Calculated properties

We ran r2SCAN on Sr₂CoN₂ (space group I4/mmm, #139) and found that its theoretical smallest direct band-gap energy E_g,dir is 0.78 eV.